DFT results

| Formula | Space group | System | Functional | Volume [Å³ per atom] |
|---|---|---|---|---|
| YHOSe | P21/m | -3% (001) biaxial strain | WC | 15.8 |